Computed values

When Ba2CdS3 in Pnma is calculated with GGA-PBEsol, the hole effective mass (harmonic mean over directions) is 0.685 m0. We ran r²SCAN+rVV10 on a free-standing 2D crystal of BiSbSe3 and found that its hole effective mass (harmonic mean over directions) is 0.646 m0. When In2ScYN4 in R3m is calculated with r²SCAN, the hole effective mass (harmonic mean over directions) is 0.440 m0. When Hf6Sn2As in P-62m is calculated with MS-B86bl (remark: doubtful: it includes the strain energy of another functional's geometry), the enthalpy of formation is -0.57 eV/atom.